With TPSS, we obtain for tetragonal Ag4Cl3Br in P4/mmm, #123 (remark: doubtful: it includes the strain energy of another functional's geometry) an E_form of -0.25 eV/atom. With DFT-PBE, we obtain for monoclinic InLi7O4 in C2/m, #12 an E_form of -1.41 eV/atom. With DFT-PBEsol, we obtain for CoPtPdMn in Pmmm (remark: not the ground state; doubtful: it includes the strain energy of another functional's geometry) an E_form of -0.08 eV/atom. Calculations on NiIrCo in P3m1 with DFT-PBEsol (remark: doubtful) yield an E_form of 0.08 eV/atom. With DFT-r2SCAN, we obtain for trigonal HgZn3Te4 in P3m1, #156 an E_form of -0.45 eV/atom. Calculations on hexagonal Pd3Co3GeSi2 in P-6, #174 with DFT-PBE yield an E_form of -0.42 eV/atom. Calculations on orthorhombic LuTaO4 in Pmn21, #31 with SevenNet-0 (machine-learned potential) yield an E_form of -3.22 eV/atom. With DFT-PBEsol, we obtain for orthorhombic Sr3La3Ga2O10 in Fmm2, #42 an E_form of -2.72 eV/atom. Calculations on trigonal PbZn2N2 in P-3m1, #164 with DFT-PBEsol yield an E_form of 0.28 eV/atom. With SCAN, we obtain for cubic SrBaHf2O6 in Fm-3m, #225 an E_form of -3.75 eV/atom. With WC, we obtain for trigonal InAl3N4 in P3m1, #156 (remark: doubtful: it includes the strain energy of another functional's geometry) an E_form of -1.06 eV/atom. Calculations on orthorhombic NbWCSi in Pmm2, #25 with DFT-PBE yield an E_form of -0.06 eV/atom. Calculations on tetragonal Pt5SnPb in P4/mmm, #123 with DFT-r2SCAN (remark: doubtful: it includes the strain energy of another functional's geometry) yield an E_form of -0.23 eV/atom. Calculations on orthorhombic RuPd2Ni3Si3 in Amm2, #38 with WC (remark: doubtful: it includes the strain energy of another functional's geometry) yield an E_form of -0.60 eV/atom. Calculations on SrNb2C2 in P2/m with DFT-r2SCAN yield an E_form of -0.03 eV/atom. In experiments on SrZrO3 (Pnma), the formation enthalpy is -1767.3 kJ/mol (298 K). Calculations on tetragonal SrZrO3 in P4mm, #99 with revPBE (remark: doubtful: it includes the strain energy of another functional's geometry) yield an E_form of -3.09 eV/atom.